Simulation summary

hexagonal TaN in P-6m2, P diffusing interstitially, at rest P takes a site of N and pushes that atom out by r²SCAN+rVV10 on rescaled r²SCAN geometries (remark: not checked against measurements; the small cell strains the interstitial, raising its energy; the small cell strains the saddle, raising its energy; a lower path may have been missed) -> migration barrier for diffusion within the (001) plane (without zero-point energy) 3.88 eV, migration barrier for diffusion within the (001) plane (with zero-point energy from r2SCAN) 3.86 eV
gaseous V(OH)(OEt)3, name: triethoxo(hydroxo)vanadium by ωB97M-V//ωB97X-D3(BJ) -> V 3d share of the extra electron's orbital in the relaxed anion 71 %, O 2p share of the extra electron's orbital in the relaxed anion 23 %, share of the extra electron's orbital in the relaxed anion that lies outside the free atoms' occupied shells 5 %, root-mean-square radius of the extra electron's orbital in the relaxed anion 1.3 Å